First-principles data

HSE06 on r2SCAN geometries run on amorphous InGaZnO4, Ga atom (bonded to 4 O; 3.14 Å from the defect) at interstitial H (charge +1; as a hydroxyl; nearest metals In at 2.5 Å, In at 2.7 Å, Ga at 2.7 Å, Ga at 2.9 Å and In at 3.1 Å) (remark: such values missed their lab check; a learned potential made the glass) finished: ⁷¹Ga quadrupole coupling C_Q (eQV_zz/h) = 12.7 MHz
HSE06-D3(BJ)//r2SCAN+rVV10 run on (10-10) surface of fluorinated wurtzite-type ZnO, 11.9 F atoms/nm², reaction ZnH* + F* + H2(g) → ZnH2* + HF(g) at a top Zn atom (originally bonded to 4 F and 1 O), 1.34 nm² surface cell (remark: not checked against measurements; a state may be metastable; the surface is metastable, as it has a lower form) finished: ligand-uptake reaction energy = 0.53 eV
binary-encounter-Bethe (BEB) theory on Hartree-Fock orbitals with an ωB97M-V threshold run on gaseous B(OH)2, name: dihydroxoboron (remark: not checked against measurements) finished: ionization rate constant K_iz for Maxwellian electrons at T_e = 2 eV = 1.7e-16 m³/s, ionization rate constant K_iz for Maxwellian electrons at T_e = 3 eV = 1.1e-15 m³/s, ionization rate constant K_iz for Maxwellian electrons at T_e = 5 eV = 6e-15 m³/s, ionization rate constant K_iz for Maxwellian electrons at T_e = 10 eV = 3.1e-14 m³/s
transition-state theory on rev-vdW-DF2//r2SCAN+rVV10 run on bare Cu(111), reaction CoCp2 → C10H9Co* + H* (by C-H scission; CoCp2 = bis(cyclopentadienyl)cobalt) at a full inhibitor layer of acetylacetone (enol) (bound by Hacac → C5H7O2* + ½ H2; 2.7 per nm²), less one molecule per cell,, 1.48 nm² cell, gas at 10 Pa (remark: not checked against measurements; the inhibitors move aside, over an unknown barrier; with estimated vibrations) finished: Arrhenius activation energy referenced to the adsorbed state at 250 °C = 1.11 eV, log10 of the forward rate constant from the adsorbed state (s⁻¹) at 250 °C = 0.5, decadic logarithm of the reverse reaction rate constant, k in s⁻¹, at 250 °C = 5.6, log10 of the fraction of impinging molecules that react at 250 °C = -7.0